Within HSE06@PBE, lead tin sulfide (PbSnS$_{2}$) (P2$_{1}$/m) is found to have a calculated VBM–CBM gap of 1.09 eV. Measurements on PbSnS2 (Pnma) find an optical gap of 1.05 eV.